At the DFT-r2SCAN level, La4Zn2Al [R-3m] shows an electrons per atom (filled shells, La 5d) of 2.5, a band centre from the Fermi level (filled shells, La 5d) of -1.39 eV, an electrons per atom (filled shells, La 4f) of 0.1, a band centre from the Fermi level (filled shells, La 4f) of -0.89 eV, an electrons per atom (filled shells, Zn 3d) of 9.9 and a band centre from the Fermi level (filled shells, Zn 3d) of -7.19 eV.
At the DFT-r2SCAN level, EuIrSn2 [Cmcm] shows an electrons per atom (filled shells, Eu 5d) of 1.8, a band centre from the Fermi level (filled shells, Eu 5d) of -3.25 eV, an electrons per atom (filled shells, Eu 4f) of 6.8, a band centre from the Fermi level (filled shells, Eu 4f) of -0.33 eV, an electrons per atom (filled shells, Ir 5d) of 8.2 and a band centre from the Fermi level (filled shells, Ir 5d) of -2.65 eV.
At the r²SCAN+rVV10 level, C8HCsN4O2 [P-1] shows an electrons per atom (filled shells, N 2p) of 3.6, a band centre from the valence band top (filled shells, N 2p) of -4.01 eV, an electrons per atom (filled shells, H 1s) of 0.5 and a band centre from the valence band top (filled shells, H 1s) of -8.95 eV.
According to DFT-r2SCAN, Co3Te8 [R-3] has an electrons per atom (filled shells, Co 3d) of 7.9, a band centre from the Fermi level (filled shells, Co 3d) of -1.86 eV, an electrons per atom (filled shells, Te 5s) of 1.9, a band centre from the Fermi level (filled shells, Te 5s) of -11.70 eV, an electrons per atom (filled shells, Te 5p) of 4.1 and a band centre from the Fermi level (filled shells, Te 5p) of -3.52 eV.
According to DFT-r2SCAN, Ba2SrPd4Sn3 [P-4m2] has an electrons per atom (filled shells, Sn 5p) of 3.2 and a band centre from the Fermi level (filled shells, Sn 5p) of -2.26 eV.
According to DFT-r2SCAN, Bi(SeO3)Cl [P212121] has an electrons per atom (filled shells, Bi 6s) of 1.9, a band centre from the valence band top (filled shells, Bi 6s) of -8.07 eV, an electrons per atom (filled shells, Bi 6p) of 1.3, a band centre from the valence band top (filled shells, Bi 6p) of -3.43 eV, an electrons per atom (filled shells, Se 4p) of 2.1 and a band centre from the valence band top (filled shells, Se 4p) of -4.56 eV.
According to r²SCAN+rVV10, Ba3Te2Br [C2/m] has an electrons per atom (filled shells, Ba 5p) of 6.0, a band centre from the Fermi level (filled shells, Ba 5p) of -15.03 eV, an electrons per atom (filled shells, Te 5s) of 1.8, a band centre from the Fermi level (filled shells, Te 5s) of -11.81 eV, an electrons per atom (filled shells, Te 5p) of 5.4 and a band centre from the Fermi level (filled shells, Te 5p) of -3.55 eV.
According to r²SCAN+rVV10, C7H5CuN5O3 [P-1] has an electrons per atom (filled shells, Cu 3d) of 9.2, a band centre from the valence band top (filled shells, Cu 3d) of -2.09 eV, an electrons per atom (filled shells, C 2p) of 2.3, a band centre from the valence band top (filled shells, C 2p) of -5.43 eV, an electrons per atom (filled shells, O 2p) of 4.8 and a band centre from the valence band top (filled shells, O 2p) of -3.52 eV.
According to r²SCAN+rVV10, ReH2Cl6 [C2/c] has an electrons per atom (filled shells, Re 5d) of 5.0, a band centre from the valence band top (filled shells, Re 5d) of -3.21 eV, an electrons per atom (filled shells, H 1s) of 0.4, a band centre from the valence band top (filled shells, H 1s) of -5.91 eV, an electrons per atom (filled shells, Cl 3p) of 5.3 and a band centre from the valence band top (filled shells, Cl 3p) of -3.12 eV.
At the r²SCAN+U level, NiO [Fm-3m] shows an electrons per atom (filled shells, Ni 3d) of 8.2, a band centre from the valence band top (filled shells, Ni 3d) of -2.61 eV, an electrons per atom (filled shells, O 2p) of 5.2 and a band centre from the valence band top (filled shells, O 2p) of -3.19 eV.
According to r²SCAN+rVV10, C14H16AlNS2 [P-1] has an electrons per atom (filled shells, C 2p) of 3.0, a band centre from the valence band top (filled shells, C 2p) of -4.17 eV, an electrons per atom (filled shells, S 3p) of 3.7 and a band centre from the valence band top (filled shells, S 3p) of -3.70 eV.
According to DFT-r2SCAN, BaLa8Co4 [I4/m] has an electrons per atom (filled shells, Co 3d) of 8.0 and a band centre from the Fermi level (filled shells, Co 3d) of -1.68 eV.
According to DFT-r2SCAN, Ba2PdCuP2 [P-6m2] has an electrons per atom (filled shells, P 3p) of 4.5 and a band centre from the Fermi level (filled shells, P 3p) of -2.45 eV.
At the DFT-r2SCAN level, Li2MnGeSe4 [Pmn21] shows an electrons per atom (filled shells, Mn 3d) of 5.3, a band centre from the valence band top (filled shells, Mn 3d) of -2.44 eV, an electrons per atom (filled shells, Ge 4s) of 1.3, a band centre from the valence band top (filled shells, Ge 4s) of -9.31 eV, an electrons per atom (filled shells, Ge 4p) of 2.2 and an electrons per atom (filled shells, Se 4p) of 4.8.
According to r²SCAN+U, 6H hexagonal perovskite CsNiF3 has an electrons per atom (filled shells, Cs 5p) of 5.9, a band centre from the valence band top (filled shells, Cs 5p) of -4.69 eV, an electrons per atom (filled shells, Ni 3d) of 8.1, a band centre from the valence band top (filled shells, Ni 3d) of -1.74 eV, an electrons per atom (filled shells, F 2p) of 5.8 and a band centre from the valence band top (filled shells, F 2p) of -2.15 eV.
According to DFT-r2SCAN, RbEu3F10 [Fm-3m] has an electrons per atom (filled shells, Rb 4p) of 5.9, a band centre from the valence band top (filled shells, Rb 4p) of -7.58 eV, an electrons per atom (filled shells, Eu 5d) of 0.9, a band centre from the valence band top (filled shells, Eu 5d) of -3.26 eV, an electrons per atom (filled shells, Eu 4f) of 6.1 and a band centre from the valence band top (filled shells, Eu 4f) of -0.56 eV.
According to DFT-r2SCAN, ZrAl3-type Pd3In [I4/mmm] has an electrons per atom (filled shells, Pd 4d) of 9.4, a band centre from the Fermi level (filled shells, Pd 4d) of -2.53 eV, an electrons per atom (filled shells, In 5s) of 1.1, a band centre from the Fermi level (filled shells, In 5s) of -6.00 eV, an electrons per atom (filled shells, In 5p) of 1.9 and a band centre from the Fermi level (filled shells, In 5p) of -3.64 eV.
At the r²SCAN+rVV10 level, ZrNb6Cl18 [R-3] shows an electrons per atom (filled shells, Zr 4d) of 2.4, an electrons per atom (filled shells, Nb 4d) of 3.8, a band centre from the valence band top (filled shells, Nb 4d) of -3.31 eV, an electrons per atom (filled shells, Cl 3p) of 5.3 and a band centre from the valence band top (filled shells, Cl 3p) of -4.56 eV.
At the DFT-r2SCAN level, Mg3MnRh3 [R-3m] shows an electrons per atom (filled shells, Mn 3d) of 5.4, a band centre from the Fermi level (filled shells, Mn 3d) of -2.97 eV, an electrons per atom (filled shells, Rh 4d) of 8.9 and a band centre from the Fermi level (filled shells, Rh 4d) of -1.99 eV.
At the DFT-r2SCAN level, Nd4GaSbS9 [Aea2] shows an electrons per atom (filled shells, Nd 5d) of 1.8, an electrons per atom (filled shells, Ga 4s) of 1.0, a band centre from the valence band top (filled shells, Ga 4s) of -7.28 eV, an electrons per atom (filled shells, Ga 4p) of 1.6, an electrons per atom (filled shells, Sb 5s) of 1.8 and a band centre from the valence band top (filled shells, Sb 5s) of -8.02 eV.
According to DFT-r2SCAN, La2CuAl6Si4 [R-3m] has an electrons per atom (filled shells, La 5d) of 2.2, a band centre from the Fermi level (filled shells, La 5d) of -2.77 eV, an electrons per atom (filled shells, La 4f) of 0.2, a band centre from the Fermi level (filled shells, La 4f) of -2.00 eV, an electrons per atom (filled shells, Cu 3d) of 9.7 and a band centre from the Fermi level (filled shells, Cu 3d) of -4.54 eV.
At the DFT-r2SCAN level, La3Cu2Si3 [Cmcm] shows an electrons per atom (filled shells, La 5d) of 2.2, a band centre from the Fermi level (filled shells, La 5d) of -2.25 eV, an electrons per atom (filled shells, La 4f) of 0.2, a band centre from the Fermi level (filled shells, La 4f) of -1.78 eV, an electrons per atom (filled shells, Cu 3d) of 9.7 and a band centre from the Fermi level (filled shells, Cu 3d) of -3.51 eV.
According to DFT-r2SCAN, Co6AlGe [P4/mmm] has an electrons per atom (filled shells, Ge 4p) of 3.2 and a band centre from the Fermi level (filled shells, Ge 4p) of -4.99 eV.
According to DFT-r2SCAN, Ti3Ge2 [P4/mbm] has an electrons per atom (filled shells, Ti 3d) of 3.0, a band centre from the Fermi level (filled shells, Ti 3d) of -1.48 eV, an electrons per atom (filled shells, Ge 4s) of 1.3, a band centre from the Fermi level (filled shells, Ge 4s) of -9.24 eV, an electrons per atom (filled shells, Ge 4p) of 3.1 and a band centre from the Fermi level (filled shells, Ge 4p) of -3.26 eV.
At the DFT-r2SCAN level, YbFe6Ge6 [P6/mmm] shows an electrons per atom (filled shells, Yb 5d) of 2.6, a band centre from the Fermi level (filled shells, Yb 5d) of -4.52 eV, an electrons per atom (filled shells, Yb 4f) of 13.6, a band centre from the Fermi level (filled shells, Yb 4f) of -0.43 eV, an electrons per atom (filled shells, Fe 3d) of 6.8 and a band centre from the Fermi level (filled shells, Fe 3d) of -2.86 eV.
According to DFT-r2SCAN, Au5Zn2In [Cmmm] has an electrons per atom (filled shells, In 5p) of 2.6 and a band centre from the Fermi level (filled shells, In 5p) of -4.17 eV.
At the r²SCAN+rVV10 level, HgBe2In2I6 [P-1] shows an electrons per atom (filled shells, Hg 5d) of 10, a band centre from the valence band top (filled shells, Hg 5d) of -5.65 eV, an electrons per atom (filled shells, In 5s) of 1.9, a band centre from the valence band top (filled shells, In 5s) of -3.15 eV, an electrons per atom (filled shells, In 5p) of 1.1 and an electrons per atom (filled shells, I 5p) of 5.1.
According to DFT-r2SCAN, Zr12Al3Sb [Pmmm] has an electrons per atom (filled shells, Sb 5p) of 3.6 and a band centre from the Fermi level (filled shells, Sb 5p) of -3.89 eV.
At the r²SCAN+rVV10 level, Tl2Cu2ThTe4 [C2/m] shows an electrons per atom (filled shells, Tl 6s) of 1.9, a band centre from the valence band top (filled shells, Tl 6s) of -5.34 eV, an electrons per atom (filled shells, Tl 6p) of 1.0, an electrons per atom (filled shells, Cu 3d) of 9.8, a band centre from the valence band top (filled shells, Cu 3d) of -2.29 eV and an electrons per atom (filled shells, Th 6d) of 2.5.
According to r²SCAN+U, CsNpTaO6 [Imma] has an electrons per atom (filled shells, Ta 5d) of 2.3, a band centre from the valence band top (filled shells, Ta 5d) of -3.55 eV, an electrons per atom (filled shells, O 2p) of 4.7 and a band centre from the valence band top (filled shells, O 2p) of -2.14 eV.
At the DFT-r2SCAN level, Ba3Rh3In [Cmcm] shows an electrons per atom (filled shells, Ba 5p) of 5.9, a band centre from the Fermi level (filled shells, Ba 5p) of -13.69 eV, an electrons per atom (filled shells, Rh 4d) of 8.7, a band centre from the Fermi level (filled shells, Rh 4d) of -1.79 eV, an electrons per atom (filled shells, In 5s) of 1.5 and a band centre from the Fermi level (filled shells, In 5s) of -5.77 eV.
According to DFT-r2SCAN, La5SnSi2 [I4/mcm] has an electrons per atom (filled shells, La 5d) of 2.2, a band centre from the Fermi level (filled shells, La 5d) of -1.50 eV, an electrons per atom (filled shells, La 4f) of 0.1, a band centre from the Fermi level (filled shells, La 4f) of -1.24 eV, an electrons per atom (filled shells, Sn 5s) of 1.3 and a band centre from the Fermi level (filled shells, Sn 5s) of -7.11 eV.